Computed values

According to rev-vdW-DF2, RhF3 adsorbed on Al/Rh-terminated RhAl(110) precovered with 7.9 C per nm² (1.01 nm² cell) (remark: the surface itself rearranges; a bond is so stretched that an adsorbate may be little more than its pieces; the layer rearranges into a lower form than its reference; an adsorbed state may be short-lived; may include a further rebuilding of the surface; the layer is metastable) has a nearest-neighbour Rh_ads–Al_surf distance of 2.57 Å, a shortest Rh_ads–Rh_surf distance of 2.70 Å, a nearest-neighbour F_ads–Al_surf distance of 1.71 Å and a d(Rh–F) in the adsorbate of 2.34 Å.
According to r²SCAN on HSE06 geometries, a Hg substitutional on Ge in rutile GeO2 (charge +1, spin 1/2, about D2h symmetry, nucleus: Ge with 6 O at 1.84 to 1.92 Å, 2.96 Å from the atom with the most spin, mean of 2 alike) (remark: the isotropic part lacks core polarization) has an a_iso(⁷³Ge) of 2.46 MHz and a ⁷³Ge anisotropic hf coupling A_aniso (A∥ = A_iso + 2A_aniso) of -0.04 MHz.
According to harmonic transition-state theory on r²SCAN+rVV10//rev-vdW-DF2, the reaction CH3C(CH)NH2* → CH2C(CH)NH2* + H* on Al/Cu-terminated θ-CuAl2(101) (remark: the same calculation in rev-vdW-DF2 missed its lab check on barriers) has a log10 of the forward rate constant in s⁻¹ at 200 °C of 0.9, a log10 of the forward rate constant in s⁻¹ at 300 °C of 2.9 and a log10 of the forward rate constant in s⁻¹ at 400 °C of 4.3.
According to PW6B95-D3(BJ)//ωB97X-D3(BJ), the gas-phase reaction Mo(CH2CHCH2)Cp(CO)2 + AlH(CH3)2 → MoHCp(CO)2 + Al(CH2CHCH2)(CH3)2 (remark: not checked against measurements) has a singlet TS enthalpy at 298 K with respect to the isolated reactants (step 2 of 2) of 60.1 kJ/mol.